Relaxed structures from a DFT study of these cases:
- N in place of one Sc atom in the top plane of the Sc-terminated ScSi(010) surface; axes c < a < b
- N in place of one Sc atom 2.6 Å below the Sc-terminated ScSi(010) surface; axes c < a < b
- N in place of one Sc atom 4.8 Å below the Sc-terminated ScSi(010) surface; axes c < a < b

They can include metastable forms, forms that only their symmetry keeps from distorting, and reference structures, such as a clean host or a free molecule. Many lattices were held, and may come from another functional. Learned potentials proposed many of the starting structures, and made any amorphous part.

A slab (1 N, 23 Sc and 24 Si atoms), relaxed in rev-vdW-DF2 with the first 16 atoms held:
48
Lattice="7.9506 0 0 -3.9753 7.3165 0 0 0 26.1" pbc="T T F"
Sc 1.988 2.744 5.5
Sc 5.963 2.744 5.5
Sc -1.988 6.402 5.5
Sc 1.988 6.402 5.5
Si 0 0.915 6.062
Si 3.975 0.915 6.062
Si 0 4.573 6.062
Si 3.975 4.573 6.062
Si 0 2.744 7.682
Si 3.975 2.744 7.682
Si 0 6.402 7.682
Si 3.975 6.402 7.682
Sc 1.988 0.915 8.244
Sc 5.963 0.915 8.244
Sc -1.988 4.573 8.244
Sc 1.988 4.573 8.244
Sc 0 2.747 10.432
Sc 3.972 2.747 10.432
Sc -0.002 6.402 10.432
Sc 3.973 6.402 10.432
Si 1.986 0.917 11.001
Si 5.961 0.917 10.993
Si -1.99 4.572 10.997
Si 1.985 4.575 11.001
Si 1.985 2.749 12.625
Si 5.961 2.745 12.605
Si -1.99 6.398 12.611
Si 1.985 6.406 12.604
Sc 0.007 0.91 13.173
Sc 3.964 0.91 13.173
Sc -0.001 4.58 13.188
Sc 3.971 4.58 13.188
Sc 5.959 2.731 15.335
Sc 1.984 6.404 15.348
Sc -1.991 6.384 15.381
Sc 1.984 2.749 15.454
Si -0.015 0.897 15.903
Si 3.982 0.897 15.904
Si -0.016 4.579 15.969
Si 3.983 4.579 15.969
Si -0.129 6.462 17.546
Si 4.098 6.462 17.546
Si 0.167 2.639 17.652
Si 3.799 2.638 17.654
N 1.983 2.767 17.741
Sc 5.959 0.928 17.969
Sc -1.992 4.44 18.007
Sc 1.984 4.799 18.045

A slab (1 N, 23 Sc and 24 Si atoms), relaxed in rev-vdW-DF2 with the first 16 atoms held:
48
Lattice="7.9506 0 0 -3.9753 7.3165 0 0 0 26.1" pbc="T T F"
Sc 1.988 2.744 5.5
Sc 5.963 2.744 5.5
Sc -1.988 6.402 5.5
Sc 1.988 6.402 5.5
Si 0 0.915 6.062
Si 3.975 0.915 6.062
Si 0 4.573 6.062
Si 3.975 4.573 6.062
Si 0 2.744 7.682
Si 3.975 2.744 7.682
Si 0 6.402 7.682
Si 3.975 6.402 7.682
Sc 1.988 0.915 8.244
Sc 5.963 0.915 8.244
Sc -1.988 4.573 8.244
Sc 1.988 4.573 8.244
Sc -0.003 2.741 10.433
Sc 3.974 2.741 10.434
Sc -0.002 6.4 10.434
Sc 3.973 6.399 10.433
Si 1.984 0.912 11.004
Si 5.962 0.915 10.99
Si -1.99 4.569 11
Si 1.984 4.569 10.993
Si 1.983 2.741 12.613
Si 5.961 2.741 12.608
Si -1.992 6.398 12.619
Si 1.986 6.4 12.588
Sc 0.001 0.911 13.2
Sc 3.968 0.913 13.188
Sc -0.002 4.572 13.186
Sc 3.97 4.57 13.184
Sc 1.99 6.415 15.302
Sc 1.979 2.716 15.385
Sc 5.97 2.729 15.351
Sc -2.009 6.403 15.392
Si 3.99 0.927 15.937
Si 0.027 4.551 15.943
Si 3.962 4.557 15.924
Si 0.003 0.915 15.963
Si -0.224 6.437 17.483
Si 4.036 6.395 17.519
Si 0.031 2.725 17.572
Si 3.894 2.752 17.551
Sc -2.044 4.469 18.021
Sc 5.889 0.768 18.114
Sc 1.899 4.756 18.121
N 0.917 6.441 18.811

A slab (1 N, 23 Sc and 24 Si atoms), relaxed in rev-vdW-DF2 with the first 16 atoms held:
48
Lattice="7.9506 0 0 -3.9753 7.3165 0 0 0 26.1" pbc="T T F"
Sc 1.988 2.744 5.5
Sc 5.963 2.744 5.5
Sc -1.988 6.402 5.5
Sc 1.988 6.402 5.5
Si 0 0.915 6.062
Si 3.975 0.915 6.062
Si 0 4.573 6.062
Si 3.975 4.573 6.062
Si 0 2.744 7.682
Si 3.975 2.744 7.682
Si 0 6.402 7.682
Si 3.975 6.402 7.682
Sc 1.988 0.915 8.244
Sc 5.963 0.915 8.244
Sc -1.988 4.573 8.244
Sc 1.988 4.573 8.244
Sc -0.007 2.744 10.394
Sc 3.975 2.744 10.443
Sc -0.003 6.426 10.46
Sc 3.972 6.379 10.459
Si 1.969 0.901 10.998
Si 5.975 0.899 10.991
Si -1.975 4.588 10.991
Si 1.969 4.586 10.998
Si 1.898 2.744 12.525
Si 6.05 2.744 12.524
Si -1.993 6.403 12.654
Si 1.983 6.402 12.654
Sc 0.004 0.907 13.211
Sc 0.004 4.583 13.212
Sc 3.947 1.097 13.274
Sc 3.946 4.39 13.278
N 3.971 2.75 14.866
Sc 6.038 2.749 15.351
Sc -1.996 6.342 15.42
Sc 1.98 6.473 15.421
Si 0.073 0.919 15.994
Si 3.859 1.172 15.958
Si 3.859 4.329 15.963
Si 0.073 4.581 15.996
Si 0.021 2.75 17.571
Si -0.011 6.384 17.686
Si 3.966 6.433 17.685
Si 3.967 2.751 17.883
Sc 2.002 0.934 18.008
Sc 5.938 0.934 18.014
Sc -2.012 4.566 18.016
Sc 2.001 4.567 18.01

A slab (1 N, 23 Sc and 24 Si atoms), relaxed in rev-vdW-DF2 with the first 16 atoms held:
48
Lattice="7.9506 0 0 -3.9753 7.3165 0 0 0 26.1" pbc="T T F"
Sc 1.988 2.744 5.5
Sc 5.963 2.744 5.5
Sc -1.988 6.402 5.5
Sc 1.988 6.402 5.5
Si 0 0.915 6.062
Si 3.975 0.915 6.062
Si 0 4.573 6.062
Si 3.975 4.573 6.062
Si 0 2.744 7.682
Si 3.975 2.744 7.682
Si 0 6.402 7.682
Si 3.975 6.402 7.682
Sc 1.988 0.915 8.244
Sc 5.963 0.915 8.244
Sc -1.988 4.573 8.244
Sc 1.988 4.573 8.244
Sc -0.011 6.402 10.444
Sc 3.975 6.385 10.439
Sc 0.019 2.773 10.457
Sc 3.946 2.773 10.465
Si 1.974 4.598 10.916
Si 1.969 0.895 10.997
Si 5.962 0.957 10.995
Si -1.978 4.566 11.007
Si 1.923 6.408 12.499
Si 6.066 2.762 12.613
Si -1.913 6.372 12.59
Si 1.855 2.912 12.666
Sc 0.014 0.842 13.174
Sc 3.954 0.969 13.164
Sc 3.996 4.542 13.221
N 2.054 4.267 13.904
Sc 1.908 6.005 15.204
Sc 5.951 2.608 15.397
Sc 1.954 2.728 15.367
Sc -1.993 6.264 15.379
Si -0.043 0.755 15.925
Si 3.971 0.761 15.916
Si -0.107 4.417 16.116
Si 4.05 4.438 16.091
Si -0.042 2.572 17.675
Si 3.987 2.578 17.665
Si -0.03 6.266 17.655
Si 3.977 6.269 17.668
Sc 5.944 0.722 17.995
Sc 1.975 0.795 17.996
Sc 1.98 4.422 18.031
Sc -2.01 4.431 18.163

A slab (1 N, 23 Sc and 24 Si atoms), relaxed in rev-vdW-DF2 with the first 16 atoms held:
48
Lattice="7.9506 0 0 -3.9753 7.3165 0 0 0 26.1" pbc="T T F"
Sc 1.988 2.744 5.5
Sc 5.963 2.744 5.5
Sc -1.988 6.402 5.5
Sc 1.988 6.402 5.5
Si 0 0.915 6.062
Si 3.975 0.915 6.062
Si 0 4.573 6.062
Si 3.975 4.573 6.062
Si 0 2.744 7.682
Si 3.975 2.744 7.682
Si 0 6.402 7.682
Si 3.975 6.402 7.682
Sc 1.988 0.915 8.244
Sc 5.963 0.915 8.244
Sc -1.988 4.573 8.244
Sc 1.988 4.573 8.244
Sc 0.004 2.751 10.455
Sc 3.962 2.762 10.46
Sc 0.004 6.395 10.455
Sc 3.962 6.383 10.46
Si 1.98 4.572 10.874
Si 1.973 0.9 11.011
Si 5.948 0.928 11.011
Si -1.973 4.573 11.011
Si 6.052 2.76 12.596
Si 1.858 2.943 12.637
Si 1.859 6.204 12.635
Si -1.899 6.386 12.596
Sc -0.012 0.839 13.169
Sc 3.963 0.989 13.168
Sc 4.032 4.572 13.219
N 1.991 4.571 13.773
Sc 1.942 2.932 15.3
Sc 1.942 6.209 15.298
Sc 5.958 2.738 15.386
Sc -1.993 6.403 15.386
Si -0.018 0.913 15.918
Si 3.957 0.912 15.918
Si -0.104 4.57 16.092
Si 4.053 4.57 16.075
Si -0.033 2.725 17.651
Si 3.982 2.725 17.659
Si -0.033 6.416 17.65
Si 3.982 6.415 17.658
Sc 1.974 0.947 17.992
Sc 5.949 0.877 17.991
Sc 1.981 4.57 18.022
Sc -2.009 4.57 18.145

A slab (1 N, 23 Sc and 24 Si atoms), relaxed in rev-vdW-DF2 with the first 16 atoms held:
48
Lattice="7.9506 0 0 -3.9753 7.3165 0 0 0 26.1" pbc="T T F"
Sc 1.988 2.744 5.5
Sc 5.963 2.744 5.5
Sc -1.988 6.402 5.5
Sc 1.988 6.402 5.5
Si 0 0.915 6.062
Si 3.975 0.915 6.062
Si 0 4.573 6.062
Si 3.975 4.573 6.062
Si 0 2.744 7.682
Si 3.975 2.744 7.682
Si 0 6.402 7.682
Si 3.975 6.402 7.682
Sc 1.988 0.915 8.244
Sc 5.963 0.915 8.244
Sc -1.988 4.573 8.244
Sc 1.988 4.573 8.244
Sc 3.974 2.729 10.439
Sc 3.974 6.395 10.405
Sc -0.002 2.759 10.455
Sc -0.002 6.374 10.459
Si 1.983 0.921 11.006
Si 5.964 0.92 11.006
Si -2.002 4.551 10.978
Si 1.998 4.552 10.978
Si -1.986 6.37 12.525
Si 1.983 6.37 12.525
Si 1.942 2.772 12.609
Si 6.005 2.77 12.608
Sc 3.974 0.813 13.236
Sc -0.001 0.905 13.168
Sc 3.974 4.587 13.18
N -0.001 6.7 14.957
Sc -2.07 6.584 15.319
Sc 2.069 6.584 15.319
Sc 1.981 2.893 15.379
Sc 5.968 2.892 15.379
Si 0 4.927 15.835
Si 0 1.13 15.95
Si 3.975 0.981 16.021
Si 3.975 4.683 15.958
Si 3.975 6.569 17.573
Si 0 2.89 17.684
Si 3.975 2.958 17.744
Si 0 6.567 17.852
Sc 1.996 1.088 18.018
Sc 5.954 1.088 18.018
Sc -1.952 4.754 17.968
Sc 1.952 4.754 17.968
